DFT results

crystal	space group	system	method	theoretical density [g/cm^3]	crystal binding energy relative to isolated atoms [eV/atom]	density of states at the Fermi level [per eV per atom]
ZnGaN2	P3m1	no spin	r2SCAN	5.57	3.77	0.055